At the PBEsol+DMFT level, a neutral missing aluminum atom in orthorhombic Mn$_{3}$AlB$_{4}$ [Pmmm] (32-atom cell) shows a maximum long-time d-shell magnetic moment in the paramagnetic phase of 1.275 Bohr magnetons and a max. d-shell μ$_{inst}$ of 2.179 Bohr magnetons.
At the PBEsol+DMFT level, tetragonal V$_{2}$CoNi$_{5}$ [I4/mmm] shows a maximum long-time d-shell magnetic moment in the paramagnetic phase of 0.593 Bohr magnetons, a max. d-shell μ$_{inst}$ of 1.952 Bohr magnetons and a mass enhancement factor of 1.530.